Simulation summary

Formula & Symmetry & System & Theory & Remark & Result & experiment \\
\hline
Ru₃Al₅ & P6̄m2, no. 187 & - & BEEF-vdW & doubtful & electronic density of states near the Fermi level (within about 0.2 eV) 0.514 states/eV per atom & - \\
RbGaH4 & F-43m & - & PBE0 & - & computed smallest direct gap 6.834 eV & - \\
Cs₂SrMgBi₂ & P4̄m2, no. 115 & - & DFT (r2SCAN) & - & lattice parameter a 5.402 Å; cell length c 9.144 Å; volumetric mass density 4.952 g/cm³; mean nearest-neighbour (NN) spacing 3.519 Å & - \\
HfW₂Si₂C₅ & R3m, no. 160 & - & r2SCAN+SOC & doubtful: the average over energy may be far from the value at the Fermi level itself, and can even change the other way & electronic density of states near the Fermi level (within about 0.2 eV) 0.335 states/eV per atom & - \\
HfNbCN & I41md & - & hybrid DFT (HSE06) & - & heat of formation -1.2 eV atom⁻¹ & - \\
MgTiCuZn & F-43m & +3% biaxial strain in the (110) plane, other dimensions held & AM05 & - & computed band-gap energy 0.0 eV & - \\
Ba₂Lu₂O₅ & Ima2, no. 46 & - & DFT-PBEsol & - & B_0 98 GPa & - \\
MgZnTe₂ & P4̄m2, no. 115 & under biaxial strain of -2.25% in the (001) plane & PET-OMAD-S+D3(BJ) (machine-learned potential) & - & strain-induced change in total energy 4.511 meV atom⁻¹; mean biaxial stress (tension positive) -1.122 GPa & - \\
PdO₂F & C222₁, no. 20 & - & DFT-PBEsol & - & atomic volume 11 Å3/atom & - \\
ScSi₂TaO₈ & I4̄, no. 82 & - & DFT-PBEsol & - & atomic volume 9 Å3/atom & - \\
Sc2HfO2 & Immm & - & AM05 & - & electronic density of states near the Fermi level (within about 0.2 eV) 0.575 states/eV per atom & - \\
Ag2Hg2P2Se5S3 & P1 & - & PET-OMAD-S+D3(BJ) (machine-learned potential) & - & transverse sound velocity v_t of the polycrystalline aggregate 1.706 km s⁻¹; Debye characteristic temperature from elastic data 204.0 K & - \\
2H-GaS & - & applied [11̄00]–[112̄0] shear of +1.12% & HSE06+D3 & - & computed band-gap energy 2.5 eV & unstrained GaS (P63/mmc): band gap 2.5 eV \\
tetragonal copper nitroprusside (FeCuC₅N₆O) & - & - & hybrid DFT (HSE06) & - & computed band-gap energy 4.0 eV & - \\
Ge₂S₂SeTe & P3m1, no. 156 & - & r2SCAN+rVV10 & - & heat of formation -0.2 eV atom⁻¹ & - \\
Mg₂AuN & R3m, no. 160 & - & DFT-PBEsol & - & atomic volume 14 Å3/atom & - \\